[PBE] SnTiCd₂O₆ [R3] (remark: doubtful: it includes the strain energy of another functional's geometry): ΔH_mix relative to CdSnO₃ (R3̄) and CdTiO₃ (R3̄) = 24.95 meV atom⁻¹